Simulation summary

ZrIr2Si (Cmcm, No. 63), -2.25% biaxial strain in the (010) plane, other dimensions held by PET-OMat-S (machine-learned potential) → strain-induced change in total energy 29.13 meV atom⁻¹, mean in-plane normal stress in the tension-positive convention -13.98 GPa
delafossite AgInO2 (R-3m, No. 166), -2% biaxial strain in the (11-20) plane by GAM → strain-induced change in total energy 9.190 meV atom⁻¹, mean in-plane normal stress in the tension-positive convention -4.535 GPa
B5PAs3Sb (R3m, No. 160), +1% biaxial strain in the (10-10) plane by DFT-r2SCAN → strain-induced change in total energy 2.967 meV atom⁻¹, mean in-plane normal stress in the tension-positive convention 3.374 GPa
ordered Ge0.5Si0.5O2 (Fdd2, No. 43), +3% uniaxial strain along [001] by rigid-ion Morse (force field) → strain-induced change in total energy 3.304 meV atom⁻¹, uniaxial stress (tension positive) 2.396 GPa
BaLaZnNbO6 (P1, No. 1), -2% uniaxial strain along [001] by MACE-MPA-0 (machine-learned potential) → strain-induced change in total energy 2.397 meV atom⁻¹, uniaxial stress (tension positive) -2.722 GPa
MgSn3PbSe5 (Cm), +1% uniaxial strain along [001] by DFT-PBEsol → strain-induced change in total energy 0.366 meV atom⁻¹, uniaxial stress (tension positive) 0.475 GPa
Cu2Sb-type MnAlGe, +1% uniaxial strain along [100], other dimensions held by DFT-r2SCAN (remark: doubtful) → strain-induced change in total energy 0.705 meV atom⁻¹, uniaxial stress (tension positive) 1.615 GPa
Cr8Al (I4/mmm), +0.5% uniaxial strain along [001] by PET-OMat-S (machine-learned potential) → strain-induced change in total energy 0.280 meV atom⁻¹, uniaxial stress (tension positive) 1.510 GPa
HfZr2N (Cmc2_1, No. 36), -4.5% biaxial strain in the (010) plane, other dimensions held by PET-OMat-S (machine-learned potential) → strain-induced change in total energy 72.89 meV atom⁻¹, mean in-plane normal stress in the tension-positive convention -16.07 GPa
Cs2NaZnF6 (Fm-3m, No. 225), -0.5% biaxial strain in the (111) plane by PET-OMAD-S (machine-learned potential) → strain-induced change in total energy 0.203 meV atom⁻¹, mean in-plane normal stress in the tension-positive convention -0.389 GPa
GeSiCSn (I2_12_12_1, No. 24), -1% uniaxial strain along [010] by PET-MAD-S 1.6 (machine-learned potential) → strain-induced change in total energy 0.734 meV atom⁻¹, uniaxial stress (tension positive) -1.370 GPa
Mn2AlB2 MAB phase (Cmmm, No. 65), -2.4% biaxial strain in the (100) plane by SevenNet-0 (machine-learned potential) → strain-induced change in total energy 7.154 meV atom⁻¹, mean in-plane normal stress in the tension-positive convention -5.631 GPa
cubic K2SnCl6 (Fm-3m, No. 225), -1% biaxial strain in the (001) plane by PET-OMat-S (machine-learned potential) → strain-induced change in total energy 0.351 meV atom⁻¹, mean in-plane normal stress in the tension-positive convention -0.185 GPa
TiTaCo (Fmmm), +3% biaxial strain in the (010) plane by PET-MAD-S 1.6 (machine-learned potential) → strain-induced change in total energy 15.59 meV atom⁻¹, mean in-plane normal stress in the tension-positive convention 5.577 GPa
Pb4Mg2Se5Te (P-3m1), +2.4% biaxial strain in the (11-20) plane by PET-OMAD-S (machine-learned potential) → strain-induced change in total energy 7.877 meV atom⁻¹, mean in-plane normal stress in the tension-positive convention 1.886 GPa
Ti3MoRu3Co (P4mm, No. 99), +2% biaxial strain in the (100) plane by HSEsol (remark: doubtful) → strain-induced change in total energy 16.43 meV atom⁻¹, mean in-plane normal stress in the tension-positive convention 9.135 GPa
MnFeCo2Ni4 (Pmm2), -1.5% biaxial strain in the (001) plane by MACE-MPA-0 (machine-learned potential) → strain-induced change in total energy 4.231 meV atom⁻¹, mean in-plane normal stress in the tension-positive convention -4.140 GPa
Pt2AgAuGa4 (Pm, No. 6), +2% biaxial strain in the (010) plane, other dimensions held by DFT-r2SCAN (remark: doubtful) → strain-induced change in total energy 11.19 meV atom⁻¹
FeCo2Ga3 (P4/mmm, No. 123), +1% biaxial strain in the (001) plane by SevenNet-0 (machine-learned potential) → strain-induced change in total energy 1.175 meV atom⁻¹, mean in-plane normal stress in the tension-positive convention 1.541 GPa
NbMoW5 (Cm), -3% biaxial strain in the (001) plane by MACE-MPA-0 (machine-learned potential) → strain-induced change in total energy 47.25 meV atom⁻¹, mean in-plane normal stress in the tension-positive convention -15.95 GPa
Sr3Cu2Zn2As4 (P-3m1, No. 164), -1.2% biaxial strain in the (0001) plane by DFT-r2SCAN → strain-induced change in total energy 3.307 meV atom⁻¹, mean in-plane normal stress in the tension-positive convention -1.925 GPa
zircon-type ScVO4, +3% biaxial strain in the (110) plane by MACE-MPA-0 (machine-learned potential) → strain-induced change in total energy 13.29 meV atom⁻¹, mean in-plane normal stress in the tension-positive convention 5.600 GPa
CrFe4Rh (F-43m, No. 216), +2.25% biaxial strain in the (001) plane by DFT-PBEsol (remark: doubtful) → strain-induced change in total energy 12.11 meV atom⁻¹, mean in-plane normal stress in the tension-positive convention 7.223 GPa
La3YLu2O9 (P3m1, No. 156), -1% biaxial strain in the (10-10) plane by SevenNet-0 (machine-learned potential) → strain-induced change in total energy 0.407 meV atom⁻¹, mean in-plane normal stress in the tension-positive convention -0.482 GPa
La2PdPtGe2N2 (P-4m2, No. 115), -0.8% uniaxial strain along [110] by PET-OMat-S (machine-learned potential) → strain-induced change in total energy 0.412 meV atom⁻¹, uniaxial stress (tension positive) -0.987 GPa
AgAuCl4 (C2/m, No. 12), +1.5% uniaxial strain along [001] by rev-vdW-DF2 → strain-induced change in total energy 0.445 meV atom⁻¹, uniaxial stress (tension positive) 0.383 GPa
WMoSi3C5 (R3m, No. 160), -4.5% biaxial strain in the (0001) plane, other dimensions held by MACE-MPA-0 (machine-learned potential) → strain-induced change in total energy 66.47 meV atom⁻¹, mean in-plane normal stress in the tension-positive convention -23.52 GPa
Li2BaSiO4 (I-42m, No. 121), +1% biaxial strain in the (100) plane by r2SCAN+rVV10 → strain-induced change in total energy 0.879 meV atom⁻¹, mean in-plane normal stress in the tension-positive convention 1.356 GPa
Sc3TiSn2N2 (P3m1, No. 156), +1.6% biaxial strain in the (0001) plane by SevenNet-l3i5 (machine-learned potential) → strain-induced change in total energy 5.721 meV atom⁻¹, mean in-plane normal stress in the tension-positive convention 3.412 GPa
URh2Ge2 (I4/mmm, No. 139), +1.6% uniaxial strain along [100] by MACE-MPA-0 (machine-learned potential) → strain-induced change in total energy 1.880 meV atom⁻¹, uniaxial stress (tension positive) 2.139 GPa
USiS (P4/nmm, No. 129), +0.8% biaxial strain in the (001) plane by DFT-r2SCAN (remark: doubtful) → strain-induced change in total energy 1.741 meV atom⁻¹, mean in-plane normal stress in the tension-positive convention 1.827 GPa
Ti4Mn3Pd (P4/mmm), +1.6% uniaxial strain along [110], other dimensions held by SevenNet-l3i5 (machine-learned potential) → strain-induced change in total energy 2.338 meV atom⁻¹, uniaxial stress (tension positive) 3.294 GPa